Computed values

- Hf2Zr2NbN5 [Imm2, #44], (010) slab, 4.5 Å film: hybrid DFT (HSE06) WF 2.62 eV